First-principles data

amorphous Ga-Zn oxide (Ga:Zn = 1:5), O atom (bonded to 1 Ga and 2 Zn; 3.02 Å from the defect) at an O vacancy (charge +2; the missing O was bonded to 1 Ga and 3 Zn; nearest metals Zn at 1.8 Å, Zn at 2.1 Å, Zn at 2.3 Å, Ga at 2.5 Å and Zn at 3.2 Å) / LAK on r²SCAN geometries (remark: such values missed their lab check; a learned potential made the glass) / ¹⁷O quadrupole coupling C_Q (eQV_zz/h): 4.40 MHz
reaction AlH3(N(CH3)3)* → AlH3* + N(CH3)3* on Al-terminated γ-TiAl(110) precovered with 6.6 I per nm², 1.37 nm² cell / harmonic transition-state theory on r²SCAN+rVV10//rev-vdW-DF2 (remark: the same calculation in rev-vdW-DF2 missed its lab check on clean surfaces' barriers; the layer rearranges into a higher form than its reference, and a lower one may exist; it may split as it lands; the surface itself rearranges; may include a further rebuilding of the surface; no saddle, and the path may rise further; the slab's lower magnetic state isn't used; may be too fast, as any rise to the separated fragments isn't counted) / log10 of the forward rate constant in s⁻¹ at 200 °C: 1.6 / log10 of the forward rate constant in s⁻¹ at 300 °C: 3.8 / log10 of the forward rate constant in s⁻¹ at 400 °C: 5.4